{"formula": "trigonal Pt3Se4Te2", "sg": "P3m1, No. 156", "xc": "PBE+D3(BJ)", "average volume per atom [Å^3/atom]": 21}